First-principles data

Crystal & Symmetry & Case & Theory & Remark & Result \\
\hline
BP & F-43m & cleavage on the (100) plane, cut between atomic planes 1.13 Å apart, with P outermost on one side and B on the other, reconstructed in a cell of 3.21 × 6.41 Å & r²SCAN+rVV10 on r²SCAN geometries & not checked against measurements; may depend on the slab's thickness & relaxed W_sep (two-surface total, lowest-energy r2SCAN geometry found) 5.27 J m⁻² \\
Cu & Fm-3m & cleavage through a sheet of Sc on Cu sites in the (100) plane, 3.92 Sc per nm² or 1 per 4 primitive cells of the plane, neutral cell, cut between atomic planes 1.79 Å apart & DFT (r2SCAN) & not checked against measurements & relaxed work of separation W_sep (both surfaces combined) 3.07 J m⁻² \\
platinum silicide & Pnma, no. 62 & brittle cleavage parallel to the (001) crystallographic plane, MnP-type, lattice setting b < a < c, Si outermost on both faces, cleavage between layers 0.98 Å apart, reconstructed cell 5.61 by 7.22 Å & DFT (r2SCAN) & not checked against measurements; in r2SCAN the structure is unstable, or nearly so, even before it's strained & relaxed W_sep (two-surface total, lowest-energy r2SCAN geometry found) 2.78 J m⁻² \\
CdSe & F-43m & cleavage on the (110) plane, cut between atomic planes 2.17 Å apart, with Cd and Se outermost on both sides & r²SCAN+rVV10 on r²SCAN geometries & not checked against measurements & ideal work of separation to form two surfaces relaxed with (1×1) periodicity 0.936 J m⁻²; unrelaxed work of separation (both surfaces combined) 1.469 J m⁻²; σ_max of the rigid traction–separation curve (estimated at the r²SCAN peak position) 9.06 GPa \\
gallium nitride & P6_3mc, no. 186 & cleavage along a (10-10) plane decorated with H interstitials, hexagonal wurtzite, hydrogen sheet concentration 12.09 atoms per nm² or 2 for every primitive 2D cell, uncharged cell, split between atomic planes spaced 1.84 Å, each surface exposing both Ga and N & r²SCAN+rVV10 on r²SCAN geometries & not checked against measurements; the guests shear the closed cell, which makes the changes in the works too low; the guests' form in the crystal is probably only metastable & relaxed work of separation W_sep (both surfaces combined) 0.057 J m⁻² \\
rhodium & Fm-3m, no. 225 & decohesion at a (111) layer of yttrium atoms substituting for rhodium, Y areal density 4.0 nm⁻², i.e. 1 per 4 in-plane primitive cells, uncharged cell, interlayer spacing 2.19 Å at the cut & r²SCAN+rVV10 on r²SCAN geometries & not checked against measurements; r2SCAN probably overstates the clean faces' magnetism & relaxed work of separation W_sep (both surfaces combined) 4.38 J m⁻² \\
hafnium disulfide & P-3m1, no. 164 & brittle cleavage parallel to the (10-10) crystallographic plane, 1T, cut between planes spaced 1.05 Å apart, S on both fracture faces & r²SCAN+rVV10 & not checked against measurements; may depend on the slab's thickness & ideal work of separation to form two surfaces relaxed with (1×1) periodicity 1.727 J m⁻² \\
ruthenium & P6_3/mmc, no. 194 & decohesion at a (0001) layer of zirconium atoms substituting for ruthenium, Zr areal density 3.95 nm⁻², i.e. 1 per 4 in-plane primitive cells, uncharged cell, interlayer spacing 2.13 Å at the cut & r²SCAN+rVV10 on r²SCAN geometries & not checked against measurements & relaxed work of separation W_sep (both surfaces combined) 5.88 J m⁻² \\